DFT results

r2SCAN run on diffusion of the pair of substitutional Ti and a vacancy on Al sites in bulk CsCl-type IrAl (remark: not checked against measurements) finished: E_mig = 3.67 eV
PBEsol run on diffusion of the interstitial B along the (211) twin boundary in C11b WSi2 (remark: not checked against measurements; some host atoms leave their sites in the lowest form) finished: energy barrier to migration along [1-20] = 1.02 eV, energy barrier to migration along [21-5] = 1.02 eV, minimum migration barrier over directions, relative to the bulk value = -0.52 eV, migration barrier in the easiest direction minus the bulk's, plus the segregation energy = -2.07 eV
RPBE on r2SCAN geometries run on ScAl (Pm-3m), Ta diffusing by the vacancy mechanism, on Sc's site, paired with a vacancy of Sc (remark: not checked against measurements; activation energies built on it missed their lab check) finished: barrier to long-range 3D migration = 1.64 eV, highest saddle-point energy for solute jumps, relative to the most stable solute–vacancy pair = 1.64 eV
r2SCAN run on diffusion of the pair of substitutional Cl and a vacancy on Al sites in bulk Al3Sc (remark: this method missed its lab check) finished: E_mig = 1.60 eV
PBEsol on r2SCAN geometries run on niobium(IV) carbide (Fm-3m), Pt diffusing by the vacancy mechanism, on Nb's site, paired with a vacancy of Nb (remark: not checked against measurements; the ideal crystal is unstable in this method; activation energies built on it missed their lab check) finished: barrier to long-range 3D migration = 3.76 eV, highest saddle-point energy for solute jumps, relative to the most stable solute–vacancy pair = 3.76 eV
RPBE run on diffusion of the pair of substitutional Cl and a vacancy on N sites along the (10-12) twin boundary in WC-type TaN (remark: not checked against measurements) finished: energy barrier to migration along [1-210] = 3.03 eV, energy barrier to migration along [10-1-1] = 4.66 eV
PBEsol run on W (Im-3m), Pd migration by the vacancy mechanism, path: the lowest for long-range travel, on W's site, paired with a vacancy of W finished: E_mig = 1.70 eV
RPBE on r2SCAN geometries run on Ti2N (P42/mnm), La migration by the vacancy mechanism, on Ti's site, paired with a vacancy of Ti (remark: not checked against measurements; activation energies built on it missed their lab check) finished: activation energy for migration in the [001] direction = 3.15 eV, Em (3D), upper bound = 3.55 eV, highest saddle-point energy for solute jumps, relative to the most stable solute–vacancy pair = 3.15 eV
PBEsol on r2SCAN geometries run on ZrC (Fm-3m), Sc migration by the vacancy mechanism, on Zr's site, paired with a vacancy of Zr (remark: not checked against measurements; a lower path may be missing; activation energies built on it missed their lab check) finished: barrier to long-range 3D migration = 5.99 eV, highest saddle-point energy for solute jumps, relative to the most stable solute–vacancy pair = 4.74 eV
r2SCAN run on Ni₂Al₃ (P-3m1), Ti diffusing by the vacancy mechanism, on Ni's site, paired with a vacancy of Ni (remark: not checked against measurements; an upper bound; activation energies built on it missed their lab check) finished: migration energy in the (001) plane = 2.51 eV, Em (3D), upper bound = 3.17 eV, highest saddle-point energy for solute jumps, relative to the most stable solute–vacancy pair = 2.07 eV
PBEsol on r2SCAN geometries run on niobium subnitride (P-31m), Li diffusing by the vacancy mechanism, on Nb's site, paired with a vacancy of Nb (remark: not checked against measurements; activation energies built on it missed their lab check) finished: migration energy in the (001) plane = 3.14 eV, Em (3D), upper bound = 3.58 eV, highest saddle-point energy for solute jumps, relative to the most stable solute–vacancy pair = 1.46 eV
r2SCAN run on W2N (I41/amd), Si migration by the interstitial mechanism (remark: not checked against measurements; the host's order may not be its lowest; the ideal crystal is unstable in this method; a lower, disordered structure isn't counted) finished: migration energy in the (001) plane = 1.74 eV, barrier to long-range 3D migration = 2.41 eV, formation energy of the highest transition state for Si migration, referenced to bulk Si = 6.34 eV
r2SCAN run on Ti₂AlC (P6₃/mmc), Au diffusing by the vacancy mechanism, on Al's site, paired with a vacancy of Al (remark: not checked against measurements; activation energies built on it missed their lab check) finished: migration energy in the (001) plane = 0.95 eV, highest saddle-point energy for solute jumps, relative to the most stable solute–vacancy pair = 0.31 eV
RPBE on r2SCAN geometries run on hafnium mononitride (Fm-3m), La diffusing by the vacancy mechanism, on Hf's site, paired with a vacancy of Hf (remark: not checked against measurements; activation energies built on it missed their lab check) finished: barrier to long-range 3D migration = 4.16 eV, highest saddle-point energy for solute jumps, relative to the most stable solute–vacancy pair = 3.38 eV
HSE06 run on cubic yttrium(III) oxide, diffusion of O-site Cl via O vacancies, path: the lowest for long-range travel, charge +1 (remark: a change of spin could lower the barrier; not checked against measurements) finished: E_mig = 2.19 eV
RPBE on r2SCAN geometries run on molybdenum mononitride (Pnma), Au diffusing by the vacancy mechanism, on Mo's site, paired with a vacancy of Mo, axes b < c < a (remark: not checked against measurements; the perfect host can distort, which makes this less sure; a structure wasn't relaxed in its final electronic state; activation energies built on it missed their lab check) finished: activation energy for migration in the [010] direction = 3.26 eV, in-plane (001) migration barrier, upper bound = 3.41 eV, Em (3D), upper bound = 3.48 eV, highest saddle-point energy for solute jumps, relative to the most stable solute–vacancy pair = 3.26 eV
optB86b-vdW on r2SCAN geometries run on rhodium aluminide (Pm-3m), La diffusing by the vacancy mechanism, on Rh's site, paired with a vacancy of Rh (remark: not checked against measurements; an upper bound; activation energies built on it missed their lab check) finished: barrier to long-range 3D migration = 3.21 eV, highest saddle-point energy for solute jumps, relative to the most stable solute–vacancy pair = 0.57 eV
PBEsol on r2SCAN geometries run on rhenium (P6₃/mmc), Au diffusing by the vacancy mechanism, on Re's site, paired with a vacancy of Re (remark: not checked against measurements) finished: migration energy in the (001) plane = 1.93 eV, Em (3D), upper bound = 2.16 eV, highest saddle-point energy for solute jumps, relative to the most stable solute–vacancy pair = 1.87 eV, impurity–vacancy binding energy (positive if attractive) = 0.27 eV
RPBE on r2SCAN geometries run on hafnium monocarbide (Fm-3m), interstitial Ag diffusion (remark: not checked against measurements) finished: barrier to long-range 3D migration = 2.51 eV, formation energy of the highest transition state for Ag migration, referenced to bulk Ag = 10.66 eV, relative energy of the true interstitial configuration, referenced to the most stable configuration with the atom on a host site = 1.52 eV, interstitial migration energy Em along a path that never takes a substitutional site = 1.00 eV
PBEsol run on diffusion of the N vacancy along the Σ9 (221)[1-10] symmetric tilt grain boundary in rock-salt TiN (remark: not checked against measurements) finished: energy barrier to migration along [1-10] = 1.22 eV, energy barrier to migration along [11-4] = 2.52 eV, minimum migration barrier over directions, relative to the bulk value = -2.49 eV, migration barrier in the easiest direction minus the bulk's, plus the segregation energy = -2.75 eV
optB86b-vdW on r2SCAN geometries run on W2C (P-31m), In migration by the interstitial mechanism (remark: not checked against measurements) finished: migration energy in the (001) plane = 1.05 eV, barrier to long-range 3D migration = 2.56 eV, formation energy of the highest transition state for In migration, referenced to bulk In = 8.62 eV
HSE06 run on indium(III) phosphide, interstitial Pt diffusion, path: the lowest for long-range travel, charge 0 finished: E_mig = 0.90 eV
RPBE on r2SCAN geometries run on MoC (P-6m2), Ni migration by the interstitial mechanism (remark: not checked against measurements) finished: migration energy in the (001) plane = 2.44 eV, Em (3D), upper bound = 4.29 eV, formation energy of the highest transition state for Ni migration, referenced to bulk Ni = 7.44 eV
RPBE on r2SCAN geometries run on titanium disilicide (Cmcm), Mo diffusing by the vacancy mechanism, on Ti's site, paired with a vacancy of Ti, axes a < c < b (remark: not checked against measurements; activation energies built on it missed their lab check) finished: activation energy for migration in the [001] direction = 4.89 eV, in-plane (010) migration barrier, upper bound = 5.08 eV, Em (3D), upper bound = 6.40 eV, highest saddle-point energy for solute jumps, relative to the most stable solute–vacancy pair = 4.91 eV
PBEsol run on c-boron nitride, interstitial Cr diffusion, path: the lowest for long-range travel, charge 0 (remark: not checked against measurements) finished: E_mig = 4.37 eV, migration volume ΔVm = ∂Em/∂P = 1.9 Å3, rate of change of the diffusion barrier with equibiaxial tensile strain in the (001) plane, lowest value over orientations = -228 meV/%, highest slope of migration energy vs. tensile biaxial strain in the (001) plane among hop orientations = 32 meV/%, (∂Em/∂ε)_min over orientations, uniaxial stress along [110], tension positive = -282 meV/%, highest change in migration barrier per unit tensile strain over all orientations, uniaxial stress along [110] = 311 meV/%
PBEsol on r2SCAN geometries run on nickel monosilicide (Pnma), interstitial Os diffusion, axes b < a < c (remark: not checked against measurements) finished: activation energy for migration in the [010] direction = 3.16 eV, in-plane (001) migration barrier, upper bound = 3.67 eV, Em (3D), upper bound = 3.68 eV, formation energy of the highest transition state for Os migration, referenced to bulk Os = 4.50 eV, relative energy of the true interstitial configuration, referenced to the most stable configuration with the atom on a host site = 2.43 eV, interstitial migration energy Em along a path that never takes a substitutional site = 1.73 eV
PBEsol run on zirconium orthosilicate (I4₁/amd), interstitial Sb diffusion, path: the lowest for long-range travel along one line, charge +3 (remark: not checked against measurements) finished: E_mig = 1.37 eV, migration volume ΔVm = ∂Em/∂P = -2.5 Å3, dE_m/dε for in-plane biaxial strain, (001) plane (ε > 0 in tension) = 24 meV/%, slope of the hopping barrier versus tensile strain for uniaxial loading along [100] = 12 meV/%
optB86b-vdW on r2SCAN geometries run on tantalum monocarbide (Fm-3m), Bi diffusing by the vacancy mechanism, on Ta's site, paired with a vacancy of Ta (remark: not checked against measurements; a saddle isn't fully relaxed; activation energies built on it missed their lab check) finished: barrier to long-range 3D migration = 5.01 eV, highest saddle-point energy for solute jumps, relative to the most stable solute–vacancy pair = 2.63 eV
optB86b-vdW on r2SCAN geometries run on molybdenum hemicarbide (Pbcn), interstitial Au diffusion, axes a < c < b (remark: not checked against measurements) finished: activation energy for migration in the [001] direction = 0.68 eV, in-plane (010) migration barrier, upper bound = 2.17 eV, Em (3D), upper bound = 2.45 eV, formation energy of the highest transition state for Au migration, referenced to bulk Au = 7.35 eV
PBEsol on r2SCAN geometries run on TiAlN2 (I41/amd), Bi migration by the vacancy mechanism, an ordered alloy, on N's site, paired with a vacancy of N (remark: not checked against measurements; activation energies built on it missed their lab check) finished: migration energy in the (001) plane = 3.45 eV, Em (3D), upper bound = 3.49 eV, highest saddle-point energy for solute jumps, relative to the most stable solute–vacancy pair = 2.39 eV
optB86b-vdW on r2SCAN geometries run on MoP (P-6m2), Mg migration by the interstitial mechanism (remark: not checked against measurements) finished: migration energy in the (001) plane = 1.05 eV, barrier to long-range 3D migration = 1.44 eV, formation energy of the highest transition state for Mg migration, referenced to bulk Mg = 6.81 eV
r2SCAN run on RuTi (Pm-3m), Be diffusing by the vacancy mechanism, on Ti's site, paired with a vacancy of Ti (remark: not checked against measurements; an upper bound; activation energies built on it missed their lab check) finished: barrier to long-range 3D migration = 2.74 eV, highest saddle-point energy for solute jumps, relative to the most stable solute–vacancy pair = 1.34 eV